Simulation summary

α-cristobalite SiO2(101) surface with a single-silanol density of 4.9 nm⁻², reaction O-SiHMe(OEt)* + O3 → O-SiH(OEt)(OOOMe)* (oxidant's insertion; following O-H* + SiHMe(OEt)2 → O-SiHMe(OEt)* + EtOH; the grafted Si is bonded to one O of the surface), 1.63 nm² surface cell
functional: transition-state theory on ωB97M-V//r²SCAN+rVV10
remark: not checked against measurements; a lower path may exist; one determinant describes ozone poorly
log10 of the reaction rate per free site in s⁻¹ from the gas at 1 Torr and 100 °C: -12.0
log10 of the reaction rate per free site in s⁻¹ from the gas at 1 Torr and 200 °C: -9.1
log10 of the reaction rate per free site in s⁻¹ from the gas at 1 Torr and 300 °C: -7.2
log10 of the reaction rate per free site in s⁻¹ from the gas at 1 Torr and 400 °C: -5.8
log₁₀ of the first-order rate constant for reaction from the adsorbed state, in s⁻¹, at 100 °C: -5.0
log₁₀ of the first-order rate constant for reaction from the adsorbed state, in s⁻¹, at 200 °C: -1.6

Ge(110) surface with each topmost Ge atom bonded to one H atom, etch step Cl2(g) → Cl (on a further Ge) + Cl (on the site's own Ge and its neighbour Ge), with the surface's Ge-Ge and Ge-Ge (the named bond) parted (the first reaction of Cl2 near the Ge-Ge chain bond of (*Ge)(*GeH)2GeCl), 1.36 nm² surface cell
functional: transition-state theory on RPBE//r²SCAN+rVV10
remark: r2SCAN+rVV10 missed its lab check on barriers; another bond may react more easily
log10 of the reaction rate per free site in s⁻¹ from the gas phase at 1 Torr and 25 °C: -11.0
log10 of the reaction rate per free site in s⁻¹ from the gas phase at 1 Torr and 250 °C: -5.0
log10 of the reaction rate per free site in s⁻¹ from the gas phase at 1 Torr and 600 °C: -1.7